With DFT-PBEsol, we obtain for AlAg [C2/m, No. 12] an electronic DOS in a window of about ±0.2 eV centered on the Fermi energy of 0.374 states/eV per atom and an avg. Fermi velocity vF of 9.303 10⁵ m/s.